Calculated properties

## Cl2 adsorbed at aminated monoclinic HfO2(001) (bridging NH2: 3.8 nm⁻², bridging OH: 3.8 nm⁻²), coverage 0.95 per nm², reacted: split into Cl (on Hf) and Cl (on N), 1 Cl-Cl bond opened
HSE06-D3//r2SCAN+rVV10 results
remark: not checked against measurements; the surface is metastable, as it has a lower form; other products may be lower
reactive adsorption energy from the gas (negative if exothermic): -1.54 eV

## reaction Cu(hfac)(cod)* → Cu(cod)* + hfac* on Al-terminated θ-CuAl2(001) precovered with 1.6 hfac per nm², 1.83 nm² cell, cod: 1,5-cyclooctadiene, hfac: hexafluoroacetylacetonate
rev-vdW-DF2 results
remark: the barrier may be far too high, as the path may not begin at the reactant's lowest pose; the surface itself rearranges; the layer rearranges into a higher form than its reference, and a lower one may exist
stretched Cu-O bond length in the TS geometry (bond breaking): 3.29 angstrom
absolute value of the transition-state imaginary frequency, frozen slab: 141 cm⁻¹
Q_ads^TS (Bader, net): -2.93 e
zero-point vibrational energy correction to the forward reaction barrier: -0.04 eV

## hydroxylated wurtzite ZnO(10-10), with 3.0 terminal OH, 3.0 bridging OH and 3.0 H2O per nm², F atom (in C5HF6O2; bonded to C; one of 6 alike) of reacted hexafluoroacetylacetone (enol) (split into C5HF6O2 (on Zn) and H (on O)), coverage 0.75 per nm²
r2SCAN on r2SCAN+rVV10 geometries results
remark: other products may be lower
ground-state q_Bader(F): -0.66 e
Bader charge of F with the core hole (hole charge included): 0.07 e
Bader electron gain ΔN of the adsorbate in response to core ionization (overestimates the transferred charge): 0.08
spread of the F 1s initial-state shifts across like atoms (highest minus lowest): 0.10 eV

## Si-terminated RhSi(011) (MnP type) with subsurface interstitial C, axis order b < a < c, 1.3 nm⁻² of C, most stable site (depth 2.15–4.3 Å)
rev-vdW-DF2 results
remark: a whole plane shifted sideways, so it may depend on the slab's size
greatest distance moved by a host atom: 0.63 angstrom
strain energy in the host matrix: 1.38 eV

## cleavage of Hf–O in Hf(OH)3–OZr(OH)3 by HF2⁻ (aq.), doped or mixed HfO2 cluster model, 3 additional explicit water molecules, 1 M etchant, pathway in which the metal first binds the incoming group
LC-ωPBE-D3(BJ)/SMD//B3LYP-D4 results
remark: this method missed its lab check; includes the metal's uptake of water; the metal may hold too few waters; forms with a further bridge, which can be much lower, were left out
G(product complex) − G(separated reactants) at 25 °C: -149.8 kJ mol⁻¹

## hydroxylated ZrO2(-111) (monoclinic) with 2.3 terminal OH, 2.3 bridging OH and 2.3 H2O per square nanometre, reaction O-H* + ZrCp(NMe2)3 → O-Zr(C5H5)(NMe2)2* + HNMe2 (first ligand exchange), surface supercell of 1.33 nm²
ωB97M-V//r2SCAN+rVV10 results
remark: not checked against measurements
adsorption energy before reaction, E(adsorbed) − E(separated): -1.15 eV
ΔE_rxn from the separated reactants to the separated products: -1.78 eV
ΔE_rxn from the separated reactants to the separated products, at the most favourable site found: -1.86 eV
reaction energy from separated reactants to adsorbed products, before desorption: -1.49 eV

## SiF3I(ads) on CoSi2(110) with Co/Si termination
RPBE//rev-vdW-DF2 results
remark: the same calculation in rev-vdW-DF2 missed its lab check
adsorption energy (negative values indicate binding): 0.11 eV
formation energy w.r.t. HF(g) + SiH4(g) + HI(g) + H2(g): -3.87 eV

## a-Ga-Zn-O (cation ratio Ga:Zn = 2:1), O atom (neighbours Ga at 1.84 Å (which has 4 O), Ga at 1.88 Å (3 O), Zn at 1.94 Å (4 O); 2.94 Å from the defect) at an O vacancy (charge 0; the missing O was bonded to 3 Ga; nearest metals Ga at 1.4 Å, Ga at 1.9 Å, Ga at 2.7 Å, Zn at 3.2 Å and Ga at 3.5 Å), 1 eV broadening, energies calibrated against the measured ZnO peak
LAK with a full core hole on r2SCAN geometries results
remark: not checked against measurements; a learned potential made the glass
oxygen K-edge photoabsorption cross section at peak 1 of 2: 1.09 Mb
peak absorption cross section at the oxygen K edge (2nd peak out of 2): 0.38 Mb

## C (space group Fd-3m), As on C's site next to interstitial C, charge +2, spin 1/2, about Cs symmetry
PBEsol on HSE06 geometries results
integrated spin density summed over all As sites: 0.03 electrons
integrated spin density summed over all C sites: 0.97 electrons

## orthorhombic Hf0.5Zr0.5O2 sandwiched between two TiN(111) electrodes, N atom (bonded to 6 Ti at 2.13 to 2.17 Å; 3.0 Å from the defect's centre; 3.5 Å into the electrode from the electrode's outer plane that the polarization points towards) at O on N's site (3.5 Å into the electrode from the electrode's outer plane that the polarization points towards) in a stack
r2SCAN ΔSCF results
remark: atoms' shifts narrowly missed their lab check; one small model of the interface; the stack's own moments are left out
defect-induced shift in the N 1s binding energy of the same atom: 0.05 eV

## AlN (wurtzite), Zn content 16.7% and Si content 16.7% of cation sites, (0001) thin film, in-plane biaxial strain 0%, one Al32Zn8Si8N48 quasirandom supercell, homogeneous ferroelectric switching along the path through the planar h-BN-like configuration
HSE06 on r2SCAN+rVV10 geometries results
remark: not checked against measurements
ferroelectric switching barrier: 510.2 meV per formula unit

## gaseous WO2(OiPr)2, name: diisopropoxodioxotungsten
binary-encounter-Bethe (BEB) theory on G0W0 levels//ωB97X-D3(BJ) results
remark: not checked against measurements
total electron-impact ionization cross section Q_ion(12 eV): 0.364 Å²
total electron-impact ionization cross section Q_ion(15 eV): 2.61 Å²
total electron-impact ionization cross section Q_ion(20 eV): 8.54 Å²
total electron-impact ionization cross section Q_ion(30 eV): 17.5 Å²
total electron-impact ionization cross section Q_ion(50 eV): 25.5 Å²
total electron-impact ionization cross section Q_ion(70 eV): 27.7 Å²

## α-Al2O3 (space group R-3c), interstitial Fe, net spin 2 μB at charge +2 and 3 μB at charge +1, in a metastable form at charge +2
DD-r2SCAN results
remark: a lower electronic state was found; from an extrapolated curve; such barriers missed their lab check, and real ones can be far lower
hole capture barrier E_b (classical, CCD, initial charge state q = +1): 2.37 eV

## clean GaAs(110), Ga atom (bonded to 3 C, and to As of the surface) of intact adsorbed GaMe3, adsorbed at an areal density of 0.74/nm²
HSE06 ΔSCF on r2SCAN+rVV10 geometries results
remark: its lab check passed, but had no case like this; its calibration, in a metal, may not carry over; at best metastable, as a reacted form is lower
binding energy E_b of the gallium 2p3/2 level with respect to the vacuum level of the surface without adsorbates (calibrated to one measured line): 1120.99 eV

## Al2Pt (space group Fm-3m), vacancy-mediated migration of Bi, on the Al sublattice, in a pair with one Al vacancy
DFT (r2SCAN) results
net atomic charge of Bi from Bader analysis, lowest-energy state: 0.32 e
magnetic moment of Bi in the lowest-energy state: 0 μ_B
defect-induced volume change upon relaxation, lowest-energy state: 7.8 Å³
minimum Bi-Pt distance in the ground state: 2.69 angstrom
minimum Bi-Al distance in the ground state: 3.03 angstrom

## amorphous As2Se3, reaction As-Se + HF → As-F + H-Se of one molecule with one As-Se bond, at one 2.4 Å bond picked as typical, with the attacked As bonded to 3 Se, and the leaving Se to 2 As at an angle of 100° to the bond
rev-vdW-DF2 on r2SCAN+rVV10 geometries results
remark: not checked against measurements; a learned potential made the glass
reactant complex energy with respect to the isolated molecule and the empty glass: -0.34 eV

## wurtzite GaN (space group P63mc), defect pair of In on the Ga site and a vacant Ga site, charge -1, spin 1, about Cs symmetry, nucleus: Ga with 4 N at 1.87 to 1.97 Å, 3.86 Å from the atom with the most spin
r2SCAN on HSE06 geometries results
nuclear quadrupole coupling constant (NQCC) of gallium-69: -25.1 MHz
spin density integrated over the atom's Voronoi cell: -0.002 electrons

## HfO2/SiO2 dielectric stack on the (001) surface of Si0.75Ge0.25 constrained in plane to the Si lattice constant, Hf atom (bonded to 6 O at 1.97 to 2.20 Å; 4.9 Å into the amorphous HfO2 from the SiO2/HfO2 interface nearest the channel's upper face) in a stack
PBEsol ΔSCF on HSE06 geometries results
remark: atoms' shifts narrowly missed their lab check; one small model of the interface; the alloy is an ordered stand-in; a final state kept from drawing electrons into an empty level; the frozen core made Hf's shifts 21% too large in test molecules
Hf 4f binding energy shift relative to the average inside the amorphous HfO2: 0.05 eV
Hf 4f BE shift due to initial-state effects, relative to the average BE inside the a-HfO2 layer: 0.06 eV
electronic relaxation contribution to the Hf 4f BE shift from the average over interior hafnium atoms of the amorphous HfO2: -0.01 eV

## the reaction PtO(cod)* → Pt(cod)* + O* on Pt(111), cod: 1,5-cyclooctadiene
r2SCAN+rVV10//rev-vdW-DF2 results
remark: this method puts whole depositions too far uphill
reaction energy with each species adsorbed separately: -0.60 eV

## ZrSSe (Se-Zr-S from the bottom) on SnS2 bilayer in AbC AbC stacking, site order bottom to top, uppercase = anion, coherently strained layers
rev-vdW-DF2 results
remark: not checked against measurements
potential step (top vacuum minus bottom vacuum): 84.9 mV
ω_shear (rigid layers): 21.2 cm⁻¹
layer-breathing mode (LBM) frequency for rigid layers: 34.9 cm⁻¹

## non-crystalline InGaZnO4 formed by cooling at 3 kelvin per picosecond, O atom (bonded to 2 In and 2 Ga; 3.34 Å from the defect) at an O vacancy (charge 0; the missing O was bonded to 1 In, 1 Ga and 1 Zn; nearest metals Ga at 1.6 Å, Zn at 1.6 Å, In at 1.9 Å, Ga at 3.5 Å and Ga at 3.6 Å)
DFT (r2SCAN) results
remark: such values missed their lab check; a learned potential made the glass
C_Q(¹⁷O): 2.23 MHz
asymmetry η_Q of the quadrupole coupling tensor: 0.63

## cubic In2O3, Bi on the In site, 1 × 10²⁰ cm⁻³ defects in the +2 charge state on C2 indium sites, excluding phonon scattering by free carriers
r2SCAN + T-matrix and Boltzmann transport results
remark: this method missed its lab check on dopants that give free carriers; the defect's scattering is probably a little low
mean defect-induced phonon scattering rate at 0.5 THz: 0.019 ns⁻¹
mean defect-induced phonon scattering rate at 1 THz: 0.30 ns⁻¹
mean defect-induced phonon scattering rate at 1.5 THz: 1.7 ns⁻¹
mean defect-induced phonon scattering rate at 2 THz: 6.6 ns⁻¹
mean defect-induced phonon scattering rate at 3 THz: 39 ns⁻¹
mean defect-induced phonon scattering rate at 4 THz: 45 ns⁻¹

## amorphous In-Ga-Zn-O (In:Ga:Zn = 2:1:2), In atom (bonded to 6 O; 3.72 Å from the defect) at an O vacancy (charge 0; the missing O was bonded to 2 In and 1 Ga; nearest metals In at 1.5 Å, In at 2.0 Å, Ga at 2.1 Å, Ga at 3.2 Å and Zn at 3.4 Å)
LAK on r2SCAN geometries results
remark: such values missed their lab check, which had only other elements; a learned potential made the glass
quadrupole coupling constant C_Q of ¹¹⁵In: -134 MHz

## Ge-I, Sb-vacancy complex, at the measured lattice, charge -1, spin 1, about C3v symmetry, nucleus: Ge with 3 Ge at 2.48 to 2.50 Å, with the most spin, mean of 3 alike
r2SCAN on HSE06 geometries results
remark: the ground state is unsure; probably depends on the cell's size; the isotropic part lacks core polarization
⁷³Ge Fermi contact hyperfine interaction: -74.6 MHz
b(⁷³Ge) (hyperfine tensor with A∥ = a + 2b): -4.51 MHz

## hydroxylated anatase TiO2(001), with 4.7 terminal OH per nm², reaction O-H* + TiI4 → O-TiI3* + HI (first ligand exchange), 1.28 nm² cell
r2SCAN+rVV10 results
zero-point vibrational contribution to the energy of reaction, from isolated reactants to isolated products: -0.14 eV

## HfC (space group Fm-3m), In on the C site
DFT (r2SCAN) results
partial charge on indium from Bader analysis: -0.49 e
magnetic moment on the In atom: 0 μ_B
relaxation volume: 18.3 Å³
shortest In-Hf interatomic distance: 2.59 angstrom
shortest In-C interatomic distance: 3.29 angstrom

## Br-substituted rutile GeO2(110) (initially bare, 0.9 O/nm² replaced, 2 Br per O), reaction O(surface) + 2 HBr(g) → 2 Br(surface) + H2O(g), cell area 1.07 nm²
r2SCAN+rVV10 results
remark: not checked against measurements; sensitive to the slab's thickness
avg. reaction energy, zero to current coverage: -1.32 eV

## a-HfAl2O5, reaction Hf-O + H2 → Hf-H + H-O of one molecule with one Hf-O bond, mean value for 3 representative bonds
r2SCAN+rVV10 results
remark: this method missed its lab check on reaction energies; a learned potential made the glass; the search is unsure in glasses with a metal; at some sites the attacked bond doesn't fully break
energy of reaction from the separated gas molecule and glass, negative when energetically favored: 1.93 eV

## otherwise clean GaP(110), reaction In(CH3)2* → InCH3* + CH3* (decomposition of an adsorbed fragment; the group's CH3 moves to a surface Ga atom that is three or more bonds from its site, and its In atom bonds to a surface Ga atom that is three or more bonds from its site) at two bonded surface atoms (Ga-CH3 and P-In(CH3)2), 1.25 nm² cell
r2SCAN+rVV10 results
q_Bader of the reacting In atom at the TS: 1.10 e
q_Bader of the reacting C atom at the TS: -0.44 e

## amorphous In-Ga oxide (In:Ga = 1:2), O atom (bonded to 3 Ga; 2.77 Å from the defect) at interstitial H (charge -1; as H on metal; nearest metals Ga at 1.6 Å, In at 2.5 Å, Ga at 2.7 Å, Ga at 2.8 Å and In at 3.5 Å)
DFT (r2SCAN) results
remark: not checked against measurements; a learned potential made the glass; usually not the lowest form at this charge; includes a lasting rearrangement of the glass; without the cell's charged background, about 0.2 eV higher per unit of positive charge; with the core hole its sign may differ
initial-state ΔBE(O 1s) vs. the O mean in the defect-free film: -0.01 eV
O 1s binding energy shift without final-state effects, relative to the same atom in the absence of the defect: -0.05 eV

## O on N's site with added H near the interface of Al2O3 on GaN(0001), 6.2 Å into the GaN from its (000-1) nitrogen-face interface with Al2O3 (interface 2)
HISS results
remark: one site in one model; the passivant doesn't stay bonded at the defect; not checked against measurements
H binding energy E_b (free-atom reference, E_F at the GaN VBM, positive = bound): 3.10 eV
E_bind(H) (isolated-atom reference, exothermic positive, E_F at midgap of GaN): 1.07 eV
H removal energy referenced to the free atom at E_F = E_v + E_g of GaN (positive if bound): 1.80 eV

## a-Ga-Zn-O (cation ratio Ga:Zn = 1:2), O atom (bonded to 4 Zn; 2.83 Å from the defect) at an O vacancy holding one H (charge -1; as H on metal; the missing O was bonded to 1 Ga and 3 Zn; nearest metals Zn at 1.3 Å, Ga at 1.7 Å, Zn at 2.0 Å, Zn at 2.1 Å and Zn at 3.2 Å)
DFT (r2SCAN) results
remark: such values missed their lab check; a learned potential made the glass; it may ionize in a larger cell; metals trap two of the electrons, and in HSE06 such forms are almost never as stable as charge +1
C_Q(¹⁷O): 3.23 MHz
asymmetry η_Q of the quadrupole coupling tensor: 0.13